| Crystal | Symmetry | Method | Result |
|---|---|---|---|
| Ag₈InSn₂ | C2/m | r2SCAN | lowest zone-center optical phonon frequency (negative if imaginary) 50.60 cm^-1 |
| Ag₂MgGeS₂Se₂ | Fmm2 | SevenNet-0 (machine-learned potential) | lowest zone-center optical phonon frequency (negative if imaginary) 39.98 cm^-1 |
| SnNi₅ | P-62m | PET-OMat-S (machine-learned potential) | lowest zone-center optical phonon frequency (negative if imaginary) 115.2 cm^-1 |
| Y₂Cd₃Si₂ | C2/m | PBEsol | lowest zone-center optical phonon frequency (negative if imaginary) 73.41 cm^-1 |
| Pb₅CdSn₂Se₈ | Cm | PET-OMat-S (machine-learned potential) | lowest zone-center optical phonon frequency (negative if imaginary) 23.44 cm^-1 |
| Al₇P₃AsSb₃ | Imm2 | PET-OMAD-S (machine-learned potential) | lowest zone-center optical phonon frequency (negative if imaginary) -79.74 cm^-1 |
| RhNiTi₂Al₄ | Imm2 | PBEsol | lowest zone-center optical phonon frequency (negative if imaginary) 91.52 cm^-1 |
| Y₃VO₆ | R3 | CHGNet 0.3.0 (machine-learned potential) | lowest zone-center optical phonon frequency (negative if imaginary) 124.0 cm^-1 |
| Li₃Hg₂In₃Se₈ | P-4 | PET-OMat-S (machine-learned potential) | lowest zone-center optical phonon frequency (negative if imaginary) 22.72 cm^-1 |
| TaMnNi₂ | I4/mmm | PET-OMat-S (machine-learned potential) | lowest zone-center optical phonon frequency (negative if imaginary) 166.0 cm^-1 |
| PbN₃Cl | P2₁/m | PBEsol | lowest zone-center optical phonon frequency (negative if imaginary) 35.56 cm^-1; ε_∞ (isotropic average) 5.515; strong-absorption onset (α = 10 μm⁻¹) 2.856 eV; spectral reflectance at 589 nm 22.34 %; n(589 nm) 2.793; imaginary part of the refractive index at 589 nm 0.000 |
| WCo3Al2 | P4/mmm | MACE-MPA-0 (machine-learned potential) | lowest zone-center optical phonon frequency (negative if imaginary) 99.98 cm^-1 |
| La₂CoAuC | P4/mmm | PBEsol | lowest zone-center optical phonon frequency (negative if imaginary) -28.81 cm^-1 |
| In₆N₃As₂Sb | Cm | PET-MAD-S 1.6 (machine-learned potential) | lowest zone-center optical phonon frequency (negative if imaginary) 39.14 cm^-1 |
| Y₂IrNi₃ | R-3m | PBEsol | lowest zone-center optical phonon frequency (negative if imaginary) 106.8 cm^-1 |
| TiMoRu₂ | P4/mmm | PBEsol | lowest zone-center optical phonon frequency (negative if imaginary) 134.9 cm^-1 |